{"formula": "InGaZnO4 with an amorphous structure", "case": "In atom (with a share of the trapped electrons; neighbours O at 2.14, 2.17, 2.19, 2.21 and 2.24 Å; nearest metal Ga at 2.74 Å; 4.63 Å from the defect) at interstitial H (charge -1; as a hydroxyl; nearest metals Ga at 2.5 Å, Ga at 2.7 Å, In at 2.8 Å, Ga at 3.2 Å and Zn at 3.2 Å)", "xc": "LAK on r²SCAN geometries", "remark": "such values missed their lab check, which had only other elements; a learned potential made the glass; it may ionize in a larger cell; metals trap two of the electrons, and in HSE06 such forms are almost never as stable as charge +1; includes a lasting rearrangement of the glass", "quadrupole coupling C_Q of ¹¹⁵In [MHz]": 166, "field-gradient asymmetry η": 0.75}